According to PBEsol, tetragonal NiPt2Zn (P4/mmm) (lattice parameters set to NiCu2Zn values) has a density of states within about 0.2 eV of the Fermi energy of 0.924 states/eV per atom and a maximum atom-resolved spin moment of 0.000 μB.

According to LDA+SOC, tetragonal ZnPt5P (P4/mmm) has a density of states within about 0.2 eV of the Fermi energy of 0.467 states/eV per atom.

According to r2SCAN+rVV10, tetragonal CdCo2P2 (I4/mmm) has a density of states within about 0.2 eV of the Fermi energy of 0.593 states/eV per atom.

At the LDA level, tetragonal TiHfNiAu (P4mm) (lattice parameters set to TiTaNiAu values) shows a density of states within about 0.2 eV of the Fermi energy of 0.625 states/eV per atom and an average v_F of 3.456 10⁵ m/s.

At the HSEsol level, tetragonal LaHg3Al (I4mm) (under biaxial strain of +1% in the (001) plane) shows a density of states within about 0.2 eV of the Fermi energy of 0.325 states/eV per atom.

According to MS1, MnFe2Ge3 (Cmmm) has a density of states within about 0.2 eV of the Fermi energy of 0.480 states/eV per atom, a spin polarization ratio near the Fermi energy of -23.56 % and a maximum atom-resolved spin moment of 2.357 μB.

According to MS2, tetragonal HfTiZnCu (P4mm) (lattice parameters set to HfTiAuCu values) has a density of states within about 0.2 eV of the Fermi energy of 0.381 states/eV per atom and an average v_F of 4.569 10⁵ m/s.

At the LDA (VWN) level, BSb (R-3m) shows a density of states within about 0.2 eV of the Fermi energy of 0.066 states/eV per atom.

According to LDA (VWN), tetragonal HfTaAu (P4/nmm) has a density of states within about 0.2 eV of the Fermi energy of 0.792 states/eV per atom.

According to r²SCAN, TaWMo2 (Cmmm) has a density of states within about 0.2 eV of the Fermi energy of 0.400 states/eV per atom, an average v_F of 7.572 10⁵ m/s, a Drude plasma energy ħω_p averaged over directions of 6.918 eV and a ρ_0λ averaged over transport directions of 9.543 10⁻¹⁶ Ω m².

According to rev-vdW-DF2, orthorhombic MgCuO2 (Cmme) (+3% axial strain in the [010] direction) has a density of states within about 0.2 eV of the Fermi energy of 0.257 states/eV per atom.

At the HSE06 level, orthorhombic TaMoRuPt (Ama2) shows a density of states within about 0.2 eV of the Fermi energy of 0.647 states/eV per atom.

According to r2SCAN+SOC, trigonal In2GaNSb2 (P3m1) (+3% equibiaxial strain in (11-20), other strain components zero) has a density of states within about 0.2 eV of the Fermi energy of 0.176 states/eV per atom, an energy relative to the unstrained structure of 17.93 meV atom⁻¹ and an average in-plane normal stress (+ tensile, − compressive) of 3.333 GPa.

At the HSE06 level, tetragonal MoZn3 (P4/mmm) shows a density of states within about 0.2 eV of the Fermi energy of 0.393 states/eV per atom and an average v_F of 6.003 10⁵ m/s.

At the PBEsol level, tetragonal IrNi (P4/mmm) shows a density of states within about 0.2 eV of the Fermi energy of 1.131 states/eV per atom, an average v_F of 3.984 10⁵ m/s, a G_H of 146.2 GPa, a Hill Young's modulus E_H of 379.0 GPa, an elastic stiffness c11 of 515.7 GPa and an elastic stiffness c12 of 201.4 GPa.

At the rSCAN level, tetragonal Sb4AlNAs4 (I-4) (-0.5% axial strain in the [110] direction) shows a density of states within about 0.2 eV of the Fermi energy of 0.078 states/eV per atom.

At the rMS-RPBEl level, TiNbGaAl (Pmmm) shows a density of states within about 0.2 eV of the Fermi energy of 0.554 states/eV per atom and an average v_F of 4.834 10⁵ m/s.

At the MS-PBEl level, tetragonal Pd5CdAs (P4/mmm) (lattice parameters set to Pd5InAs values) shows a density of states within about 0.2 eV of the Fermi energy of 0.372 states/eV per atom.

At the r²SCAN level, cubic MnAlTe (F-43m) (lattice parameters set to MnRhTe values) shows a density of states within about 0.2 eV of the Fermi energy of 0.825 states/eV per atom, an average v_F of 4.381 10⁵ m/s, a spin polarization ratio near the Fermi energy of -41.48 % and a maximum atom-resolved spin moment of 3.694 μB.

At the HSE06 level, tetragonal ScZr2MgN (P4/mmm) shows a density of states within about 0.2 eV of the Fermi energy of 0.356 states/eV per atom.

At the r2SCAN+rVV10 level, rhombohedral Ti3N2 (R3m) shows a density of states within about 0.2 eV of the Fermi energy of 0.631 states/eV per atom.

At the SCAN level, tetragonal Y2Ta2GeSi (P4mm) shows a density of states within about 0.2 eV of the Fermi energy of 0.951 states/eV per atom.

At the HSE12 level, TaHfC2 (R3m) shows a density of states within about 0.2 eV of the Fermi energy of 0.325 states/eV per atom and an average v_F of 5.385 10⁵ m/s.

According to r2SCAN+D3(BJ), Sn2Ge4SiC (Fmm2) (+1.6% uniaxial strain along [001]) has a density of states within about 0.2 eV of the Fermi energy of 0.031 states/eV per atom.

According to HSE06, W2NbC2Si (Cm) has a density of states within about 0.2 eV of the Fermi energy of 0.401 states/eV per atom.

According to WC, Y6O (P-31m) (on the lattice of Sc6O) has a density of states within about 0.2 eV of the Fermi energy of 1.101 states/eV per atom.

At the vdW-DF-cx level, W3Ag (Cmmm) shows a density of states within about 0.2 eV of the Fermi energy of 0.612 states/eV per atom and an average v_F of 5.444 10⁵ m/s.

At the r²SCAN level, rhombohedral LaAuZn2 (R3m) shows a density of states within about 0.2 eV of the Fermi energy of 0.868 states/eV per atom, an average v_F of 3.795 10⁵ m/s, a Drude plasma energy ħω_p averaged over directions of 4.643 eV, a basal-plane Drude plasma energy ħω_p of 5.346 eV, an intraband plasma frequency ω_p (E ∥ c) of 2.739 eV and a ρ_0λ averaged over transport directions of 12.47 10⁻¹⁶ Ω m².

At the TM level, cubic Ta2CrFe (Fm-3m) (under biaxial strain of +1% in the (001) plane) shows a density of states within about 0.2 eV of the Fermi energy of 0.361 states/eV per atom, an average v_F of 3.594 10⁵ m/s, an energy relative to the unstrained structure of 4.668 meV atom⁻¹ and an average in-plane normal stress (+ tensile, − compressive) of 5.227 GPa.

According to rVV10, Pb2TeSe6 (C2/m) (remark: doubtful) has a density of states within about 0.2 eV of the Fermi energy of 0.248 states/eV per atom.

According to r2SCAN+D3(BJ)+SOC, monoclinic CuAgHgSnSe2Te2 (C2) (under biaxial strain of -0.8% in the (010) plane) has a density of states within about 0.2 eV of the Fermi energy of 0.065 states/eV per atom.

According to r²SCAN, tetragonal ZnPd5As (P4/mmm) has a density of states within about 0.2 eV of the Fermi energy of 0.361 states/eV per atom.